Calculated properties

1. tantalum disilicide (P6$_{2}$22), Hf$_\text{Si}$ center: RPBE on r2SCAN geometries (remark: not checked against measurements) solution energy of Hf relative to bulk Hf and bulk Si 1.74 eV
2. β-phase Ga$_{2}$O$_{3}$ (010) facet with a hydroxyl layer of 5.8 terminally bound and 5.8 bridge-bonded OH per nm², surface Ga atom (bonded to 4 O, and to 2 O of the adsorbate; 1.9 Å below the adsorbate-free surface's top heavy atom) beside the adsorbed product of the step OH* + AcOH → OAc* + H2O, surface coverage 0.73 nm⁻²: PBEsol ΔSCF on r2SCAN+rVV10 geometries (remark: its lab check passed, but had no case like this; its calibration, in a metal, may not carry over; the product may have lower forms) binding energy E$_{b}$ of the gallium 2p3/2 level with respect to the vacuum level of the surface without adsorbates (calibrated to one measured line) 1122.29 eV
3. otherwise clean Si(001)-2×1, band of the C-H stretch of CH bonded to three Si (one mode per cell) at the reacting site before the step Cl* + H* → HCl(g) (at the two atoms of one dimer (Si-Cl and C-H)), 2.4 nm² cell: r2SCAN+rVV10 ν̃_harm 2998 cm⁻¹, anharmonic wavenumber ν̃_anh (Morse approximation) 2865 cm⁻¹, harmonic wavenumber ν̃ of the deuterated analogue (D instead of H) 2200 cm⁻¹
4. gaseous PBr2, name: phosphorus dibromide: G0W0@ωB97X-D3(BJ)//ωB97X-D3(BJ) (remark: not checked against measurements) binding energy of occupied level 7 counted down from the HOMO, degenerate levels counted once 13.9 eV, binding energy of occupied level 8 counted down from the HOMO, degenerate levels counted once 18.4 eV, binding energy of occupied level 9 counted down from the HOMO, degenerate levels counted once 19.3 eV, binding energy of occupied level 10 counted down from the HOMO, degenerate levels counted once 24.6 eV, binding energy of occupied level 11 counted down from the HOMO, degenerate levels counted once 25.6 eV
5. gaseous RhCp, name: (cyclopentadienyl)rhodium: binary-encounter-Bethe (BEB) theory on G0W0 levels//ωB97X-D3(BJ) (remark: not checked against measurements) total electron-impact ionization cross section Q$_{ion}$(8 eV) 0.404 Å², total electron-impact ionization cross section Q$_{ion}$(10 eV) 1.73 Å², total electron-impact ionization cross section Q$_{ion}$(12 eV) 3.34 Å², total electron-impact ionization cross section Q$_{ion}$(15 eV) 5.99 Å², total electron-impact ionization cross section Q$_{ion}$(20 eV) 10.2 Å², total electron-impact ionization cross section Q$_{ion}$(30 eV) 15.8 Å²
6. surface step Al(CH$_{3}$)$_{3}$I* + Cu* → Al(CH$_{3}$)$_{2}$I* + Cu(CH$_{3}$)* on the Al/Cu-terminated (101) surface of θ-CuAl$_{2}$: RPBE//rev-vdW-DF2 (remark: the saddle is only one stage's, and another may be higher; DFT didn't follow the whole path) ΔE‡ from the separately adsorbed reactants 0.57 eV
7. cubic gallium arsenide, Ga$_\text{As}$-H$_\text{i}$ associate, N↑ − N↓ equivalent to 1 μB at q = 0 and 0 μB at q = -1: DD-r2SCAN (remark: from an extrapolated curve; such barriers missed their lab check, and real ones can be far lower) classical activation energy for hole capture at charge -1, from the CC diagram 0.22 eV
8. cation-codoped polar orthorhombic ZrO$_{2}$ containing La (3.12% of cation sites) and V (3.12% of cation sites), 0 GPa, one Zr$_{30}$LaVO$_{64}$ quasirandom supercell, spatially uniform +P to −P switching, cross-plane oxygen motion through Pbcm: r2SCAN+rVV10 volume per cation at the transition state 33.30 Å3, calculated E$_{gap}$ (at the transition state) 2.08 eV
9. Si-C bond breaking by F⁻ in the water-solvated Si(OH)$_{3}$-CH$_{3}$ cluster model of a low-dielectric-constant organosilicate, microsolvated by 6 extra waters, 1 mol/L etchant, associative route: LC-ωPBE-D3(BJ)/SMD//B3LYP-D4 (remark: this method missed its lab check) ΔG of the reactant complex vs. separated reactants (25 °C) 11.0 kJ mol⁻¹, Gibbs energy of activation Δ‡G for TS1 measured from the isolated reactants (formation of the Si-F bond, 25 °C) 54.6 kJ mol⁻¹, G(adduct intermediate) − G(separated reactants) at 25 °C 50.6 kJ mol⁻¹, ΔG of TS2 vs. separated reactants (Si–C cleavage + H transfer, 25 °C) 164.1 kJ mol⁻¹, G$_{rel}$ of the product complex (25 °C, reference: infinitely separated reactants) -71.1 kJ mol⁻¹
10. wurtzite AlN(0001) slab between two NiAl(110) contacts held at equal potential, 8 cation planes thick, CsCl-type NiAl strained to fit the film, abrupt single-domain model, polarized from bottom to top, with one N moved from the film's outermost layer into the electrode at the bottom interface, one per 42 Å², neutral cell, planes counted from the interface that the polarization points away from: r2SCAN+rVV10 (remark: not checked against measurements; the electrode is strained by up to 6.0%; an electrode reconstructed) polar cation–anion offset (out of plane, cation plane no. 8) 0.63 Å
11. gas-phase protolysis WH2Cp2 + PH3 → WH2(PH2)Cp + CpH: ωB97M-V//ωB97X-D3(BJ) (remark: this method missed its lab check on activation energies) TS enthalpy at 298 K relative to separated reactants (singlet pathway, step 2 of 2) 188.9 kJ mol⁻¹
12. aqueous cleavage of the Si-O bond of Si(OH)2F-OH by HF2⁻ with NH4⁺, 3 extra explicit H2O, [preassociated etchant] = 1 M, associative mechanism: B3LYP-D4/C-PCM (remark: this method missed its lab check) Gibbs free energy at 25 °C of the upper point relative to the lower point (points taken from the ωB97M-V barrier) 32.7 kJ mol⁻¹
13. CuAu-I ordered InGaAs2 (P-4m2), Ta on Ga's site, an ordered alloy, in its lowest form at each charge: HSE06 (remark: not checked against measurements) lowest principal value of the force dipole tensor at defect charge q = +1, Fermi level at the top of the valence band (positive when it dilates the crystal) 0.1 eV, intermediate principal double-force moment of the defect (elastic dipole, positive = expansive), charge +1, Fermi level at the top of the valence band 4.6 eV, maximum eigenvalue of the elastic dipole tensor P$_{ij}$ for q = +1 and E$_{F}$ = E$_{VBM}$ (positive = expansive) 4.6 eV
14. the reaction CH3OH* → CH2OH* + H* on Ru(0001) precovered with 1.3 dmbd per nm², 1.59 nm² cell, dmbd: 2,3-dimethylbutadiene: optB88-vdW//rev-vdW-DF2 (remark: the same calculation in rev-vdW-DF2 missed its lab check on clean surfaces' barriers; any barrier to entering the layer is left out) E$_{a}$,app (from the gas-phase reactant) 0.12 eV
15. amorphous In-Ga oxide (In:Ga = 1:5), O atom (bonded to 3 Ga at 1.85 to 1.86 Å), defect-free, quenched sample 7: HSE06 on r2SCAN geometries (remark: such values missed their lab check; a learned potential made the glass) ¹⁷O quadrupolar coupling constant C_Q 6.99 MHz
16. reaction 3 Ni(tmeda)Cl2(g) + 7 AlI3(g) → Ni3Al(s) + 6 AlClI2(g) + 3 tmeda(g) + 9/2 I2(g), tmeda: tetramethylethylenediamine: ωB97M(2) with measured sublimation enthalpies and rev-vdW-DF2's formation energy of the solid (remark: the same calculation in ωB97M-V missed its lab check) reaction enthalpy at 298 K 5.93 eV
17. near-interface V_N, SiO$_{2}$ on the polar faces of Al$_{0.25}$Ga$_{0.75}$N, d = 5.8 Å from interface 2 into Al$_{0.25}$Ga$_{0.75}$N, (000-1) N-face of Al$_{0.25}$Ga$_{0.75}$N abutting SiO$_{2}$, NN: 2 Al + 2 Ga: HSE06 (remark: one site in one model) net spin magnetic moment in charge state +2 1 μB, minimum Ga–Ga distance across the vacancy (q = +2) 3.37 Å, largest local magnetic moment by Hirshfeld analysis, on Ga, charge state +2 0.19 μB
18. nickel monoaluminide (Pm-3m), pure shear stress on the (110) plane in the [1-10] direction: r2SCAN ΔV/V$_{0}$ at shear strain γ = 21% 0.8 %, ΔV/V$_{0}$ at shear strain γ = 24.5% 1.0 %, ΔV/V$_{0}$ at shear strain γ = 28% 1.2 %, ΔV/V$_{0}$ at shear strain γ = 31.5% 1.4 %, ΔV/V$_{0}$ at shear strain γ = 35% 1.7 %, ΔV/V$_{0}$ at shear strain γ = 38.5% 2.0 %
19. P on Nb's site in amorphous Ni60Nb40, mean over sites: RPBE on r2SCAN geometries (remark: not checked against measurements; a learned potential made the glass; only 2 sites gave a value; sites were chosen for an easy hop of the host's atom) barrier to jump into a neighbouring Nb vacancy 0.28 eV
20. reaction Rh(Cp)* + H* → Rh* + CpH* on Rh(100): harmonic transition-state theory on rev-vdW-DF2 (remark: this method missed its lab check on barriers; only an estimate, as no saddle converged) base-10 logarithm of the per-site forward rate constant in s⁻¹ at 200 °C and unit coverages -3.5, base-10 logarithm of the per-site forward rate constant in s⁻¹ at 300 °C and unit coverages -0.8, base-10 logarithm of the per-site forward rate constant in s⁻¹ at 400 °C and unit coverages 1.2, log10 k$_{b}$ (s⁻¹ per site, unit coverages) at 300 °C 3.4
21. sinoite (disilicon dinitride oxide), Al$_\text{Si}$-O$_\text{N}$ associate, charge +1, spin 1/2, about C1 symmetry, nucleus: N with 2 Si at 1.70 to 1.71 Å and 1 Al at 1.78 Å, 2.87 Å from the atom with the most spin: HSE06 site-projected net spin of p character (PAW sphere) 0.041 electrons
22. amorphous In-Ga-Zn oxide (In:Ga:Zn = 3:1:2), In atom (bonded to 5 O; 3.44 Å from the defect) at interstitial H (charge +1; as a hydroxyl; nearest metals In at 2.4 Å, In at 2.4 Å, Ga at 2.4 Å, Zn at 2.6 Å and Zn at 3.2 Å): HSE06 on r2SCAN geometries (remark: such values missed their lab check, which had only other elements; a learned potential made the glass) ¹¹⁵In quadrupolar coupling constant C_Q 118 MHz
23. a-InGaZnO$_{4}$ with 6.9 surface OH sites per nm², band of the bend of OH bonded to In and Zn (mixed with the Ga-O stretch of O bonded to Ga and Si; the lower in wavenumber of 2 such; one mode per cell) at the reacting site after the step O-H* + O-SiH2(NEt2)* → (O)2SiH2* + HNEt2 (earlier: SiH2(NEt2)2 binds at O-H and loses NEt2 as HNEt2), cell area 1.2 nm²: r2SCAN+rVV10 (remark: such values missed their lab check in r2SCAN+rVV10; one small patch, and a learned potential made the glass; the product may have lower forms; less sure, as it couples to atoms that were held) ν̃_harm 537 cm⁻¹
24. gas-phase ligand exchange Ir(Me-amd)(CO)2 + Si2H6 → IrH(CO)2 + CH3NC(CH3)N(CH3)SiH2SiH3, Me-amd: N,N'-dimethylacetamidinate: ωB97M-V//ωB97X-D3(BJ) quantum tunnelling correction factor at 100 °C from the Eckart model for the highest transition state 1, quantum tunnelling correction factor at 200 °C from the Eckart model for the highest transition state 1, quantum tunnelling correction factor at 300 °C from the Eckart model for the highest transition state 1, quantum tunnelling correction factor at 400 °C from the Eckart model for the highest transition state 1
25. Si_W+V_Se defect complex in free-standing 2H-WSe$_{2}$ single layer: rev-vdW-DF2 preferred charge state when the Fermi level lies at the middle of the band gap 0.00 e
26. zirconium trialuminide (I4/mmm), unsupported (110) film with a thickness of 0.42 nm, made, D023, 3 atomic planes, Al termination on top and bottom: PBEsol + non-self-consistent spin-orbit coupling on rescaled r2SCAN geometries (remark: partly reconstructed from the ideal cut) electronic density of states at the Fermi energy, N(E$_{F}$) 0.371 states/(eV atom)
27. rutile (titanium dioxide), Au$_\text{Ti}$ center, N↑ − N↓ equivalent to 0 μB at q = -1 and 1 μB at q = -2: HSE06 (remark: depends on the cell's size; a lower state was found; such values missed their lab check) Franck–Condon relaxation energy in charge state -1 after a vertical transition from charge state -2 1.11 eV, S (q = -1, from the q = -2 geometry) 20, ħω_eff, charge state q = -1, along the -1/-2 configuration coordinate 50 meV, Franck–Condon relaxation energy in charge state -2 after a vertical transition from charge state -1 1.00 eV, S (q = -2, from the q = -1 geometry) 19, ħω_eff, charge state q = -2, along the -1/-2 configuration coordinate 44 meV
28. N_O near the a-HfO$_{2}$/a-InGaZn$_{4}$O$_{7}$ interface, 0.2 Å into the amorphous InGaZn4O7 from interface 2, at a site bonded to 2 Hf + 1 Zn, Fermi level at the VBM of amorphous InGaZn4O7, against N2 molecules and O2 molecules: HISS (remark: one site in one model; includes a wider rearrangement of the stack; not converged with the cell's size; not checked against measurements) defect formation energy in charge state +4 -6.07 eV, defect formation energy in charge state +3 -3.49 eV
29. one bromine atom introduced into the amorphous Ti$_{37}$Al$_{27}$C$_{36}$ structure, in one cell, at the highest saddle of the easiest endless path, with nearby atoms Al 2.44, Al 2.53, Ti 2.55, Ti 2.56, Ti 2.86, Ti 3.25 Å away, without zero-point energy: r2SCAN (remark: not checked against measurements; the chain of hops may not join up in DFT; for H in metallic glasses such barriers are mostly above the measured ones; a learned potential made the glass) activation energy for permeation per atom relative to Br$_{2}$ gas 2.69 eV
30. single O adatom on uncoated InP(110): r2SCAN+rVV10 (remark: not checked against measurements) atomic adsorption energy with respect to the isolated atom (negative means binding) -4.541 eV
31. gas-phase reaction TiCp(OMe)3 → Ti(OMe)3 + Cp: ωB97M-V//PBE0-D3(BJ) (remark: not checked against measurements; unsure, as CCSD(T) disagrees) ΔG$_{rxn}$ at 700 K and 1 bar 126 kJ mol⁻¹
32. reactant complex of the gas-phase oxidative addition CuCp + CH3OH → CuH(CH3O)Cp, total electron spin 0: ωB97X-D3(BJ) ΔS(298 K, 1 bar) relative to separated reactants -125.3 J/(mol K), Hirshfeld charge of the first reactant fragment -0.17 e